Relaxed structures from a DFT study of the aqueous cleavage of the Ta-O bond of TaO(OH)2-OTaO(OH)2 (a cluster model of Ta2O5) by OH⁻; 4 further explicit waters, hydrolysis

They can include metastable forms and fragments. Learned potentials proposed many of the starting structures.

The reactants' complex (13 H, 12 O and 2 Ta atoms, charge -1, singlet), relaxed in B3LYP-D4 in a continuum of water:
27
pbc="F F F"
O 1.127 -2.859 0.947
Ta 0.317 -1.325 1.375
O 0.651 -1.248 3.33
O 1.63 0.224 1.169
O -0.385 -0.686 -0.325
Ta -1.378 0.678 -1.313
O -2.388 -0.287 -2.41
O -0.089 2.042 0.192
O 0.106 1.146 -2.546
O -2.388 2.389 -1.409
O 2.543 -2.5 -1.505
O -2.666 0.419 0.517
O 2.563 0.332 -1.456
O -1.651 -1.623 1.806
H 0.328 -0.522 3.884
H 2.216 0.407 1.918
H 0.296 2.854 -0.17
H 0.026 0.889 -3.476
H -2.257 3.075 -0.74
H 2.565 -1.518 -1.557
H 2.058 -2.678 -0.671
H -3.628 0.5 0.44
H -2.444 -0.392 1.072
H 2.325 0.332 -0.501
H 1.735 0.629 -1.897
H 0.656 1.521 0.595
H -1.87 -1.8 2.732

The products' complex (13 H, 12 O and 2 Ta atoms, charge -1, singlet), relaxed in B3LYP-D4 in a continuum of water:
27
pbc="F F F"
O 3.563 0.254 1.792
Ta 1.695 0.891 1.637
O 0.942 -0.866 1.499
O 1.677 0.83 -0.438
O 1.725 1.077 3.631
Ta -1.986 -0.994 -1.28
O -3.78 -1.509 -0.739
O -1.826 0.455 -0.057
O 0.023 -0.305 -1.995
O -2.628 0.039 -2.837
O -0.942 -2.074 0.092
O -1.634 -2.527 -2.491
O -0.24 1.582 1.69
O 2.257 2.788 1.372
H 0.243 -1.332 0.958
H 2.032 1.601 -0.902
H 0.935 1.441 4.054
H 0.518 -0.948 -2.524
H -2.054 0.315 -3.565
H -1.224 0.897 0.615
H -0.657 -2.972 -0.127
H -1.013 -3.251 -2.337
H 0.694 0.141 -1.347
H 4.294 0.812 2.092
H -0.366 2.538 1.765
H 2.007 3.347 0.624
H -4.252 -2.23 -1.181

The reactants' complex (13 H, 12 O and 2 Ta atoms, charge -1, singlet), relaxed in B3LYP-D4 in a continuum of water:
27
pbc="F F F"
O 2.015 0.924 -2.933
Ta 0.999 1.031 -1.211
O 1.419 -0.949 -1.045
O 2.398 1.643 -0.04
O -0.3 0.782 0.159
Ta -1.698 -0.211 1.182
O -2.826 -1.729 1.825
O -0.295 -2.08 0.555
O -2.748 1.114 1.746
O -0.414 -0.304 2.758
O -2.434 -0.545 -0.723
O -0.76 0.297 -2.482
O 2.062 0.8 2.512
O 0.412 2.819 -1.789
H 1.897 -1.447 -1.721
H 2.327 1.389 0.92
H 0.418 -1.742 -0.071
H 2.091 1.506 3.175
H -0.766 0.031 3.595
H 0.163 3.05 -2.695
H -3.016 -1.304 -0.863
H -0.535 -0.38 -3.138
H -2.562 -2.635 1.61
H 1.15 0.408 2.594
H -1.473 -0.104 -1.871
H 0.176 -2.466 1.309
H 2.297 0.103 -3.358
